Calculated properties

HSE gives a neutral Zn vacancy in KZnBi (P4/nmm) (24-atom cell) a theoretical energy gap between occupied and unoccupied states of 0.000 eV.
GGA-PBEsol gives a (11-20)-oriented NiCu surface (P-6m2) (7.4 Å thick) a ⟨dNN⟩ of 2.384 angstrom, a distance between the top and bottom atomic planes of the slab of 6.128 angstrom and a smallest interatomic separation of 2.327 angstrom.